Calculated properties

HSE06 gives Zn substituting for W in WAs2 (space group C2/m) (1 in 12) (remark: doubtful: it includes the strain energy of another functional's geometry) a substitution energy E_sub of 1.23 eV.

PBEsol gives a Se_Te center in Ag3SiTe4 (space group I-42m, No. 121) (1 of 16 replaced) a substitution energy E_sub of -0.27 eV.

rev-vdW-DF2 gives a Zn_Al center in Al2Ga3In3P8 (space group P222, No. 16) (1 of 4 replaced) (remark: doubtful: it includes the strain energy of another functional's geometry) a substitution energy E_sub of 1.39 eV.

BEEF-vdW gives a Ti_Sc center in scandium aluminate perovskite (1 of 8 replaced) (remark: doubtful: it includes the strain energy of another functional's geometry) a substitution energy E_sub of 2.44 eV.

r2SCAN predicts that S substituting for Te in Hf3Te (space group P1) (1 in 8) has a substitution energy E_sub of -1.21 eV.

r2SCAN gives a Ge_Zn center in chalcopyrite zinc tin arsenide (1 of 8 replaced) (remark: doubtful) a substitution energy E_sub of 2.00 eV.

SCAN+rVV10 predicts that a Se_I center (site 3 of 6) in magnesium iodide (space group P3m1, No. 156) (1 of 24 replaced) (remark: doubtful: it includes the strain energy of another functional's geometry) has a substitution energy E_sub of 1.83 eV.

HSE06 predicts that Cd substituting for As in Cu3AsS4 (space group P-43m) (1 in 4) has a substitution energy E_sub of 0.60 eV.

HSE06 predicts that As substituting for Te in CsRbHgTe (space group F-43m) (1 in 8) (remark: doubtful: it includes the strain energy of another functional's geometry) has a substitution energy E_sub of 2.72 eV.

MACE-MPA-0 (machine-learned potential) gives Pd substituting for Nb in Nb (space group Im-3m) (1 in 32) a substitution energy E_sub of -0.86 eV.

r2SCAN gives Au substituting for Ru (next to 6 Ru and 8 V) in V2Ru3Zn (space group P4/mmm) (1 in 12) a substitution energy E_sub of 1.33 eV.

rSCAN gives W substituting for Ta in HfTaC2 (space group R-3m) (1 in 7) (remark: doubtful: it includes the strain energy of another functional's geometry) a substitution energy E_sub of 1.72 eV.

SevenNet-l3i5 (machine-learned potential) predicts that an In_Hg center in ZnHgCd2S4 (space group Pm, No. 6) (1 of 4 replaced) has a substitution energy E_sub of -0.93 eV.

r2SCAN+SOC gives an In_Ta center in AlTa2C MAX phase (space group P63/mmc, No. 194) (1 of 16 replaced) a substitution energy E_sub of 3.62 eV.

r2SCAN gives a S_O center in lithium cuprate (space group C2/m, No. 12) (1 of 12 replaced) a substitution energy E_sub of 2.71 eV.

r2SCAN gives an In_Si center (4-fold site) in Cu4AuLa2Si3 (space group C222, No. 21) (1 of 9 replaced) a substitution energy E_sub of -0.04 eV.

BEEF-vdW predicts that a Ga_Zn center in ZnCd3S3Se (space group Cm, No. 8) (1 of 4 replaced) (remark: doubtful: it includes the strain energy of another functional's geometry) has a substitution energy E_sub of 0.95 eV.

r2SCAN gives Bi substituting for Se in MgZn5S5Se (space group P3m1) (1 in 4) a substitution energy E_sub of 3.27 eV.

optPBE-vdW gives an Ir_Cd center in cadmium diarsenide (space group I4122, No. 98) (1 of 8 replaced) (remark: doubtful: it includes the strain energy of another functional's geometry) a substitution energy E_sub of 1.90 eV.

HSE06 predicts that a Zn_Al center (10-fold site) in Al2Ni (space group I4/mmm, No. 139) (1 of 20 replaced) has a substitution energy E_sub of 0.95 eV.

r2SCAN gives a Ga_Si center in AlCo2Si (space group Fm-3m, No. 225) (1 of 8 replaced) a substitution energy E_sub of 0.63 eV.

MACE-MPA-0 (machine-learned potential) predicts that a Sc_Ta center in TaTiMg (space group P4/nmm, No. 129) (1 of 8 replaced) has a substitution energy E_sub of 0.36 eV.

MACE-MPA-0 (machine-learned potential) predicts that a vanadium-on-Zn substitution (site 2 of 2) in ZnCd2Te3 (space group P1, No. 1) (1 of 4 replaced) has a substitution energy E_sub of 1.50 eV.

rVV10 predicts that a Sn_Se center (site 1 of 2) in 2H ε-gallium selenide (1 of 16 replaced) (remark: doubtful) has a substitution energy E_sub of 2.46 eV.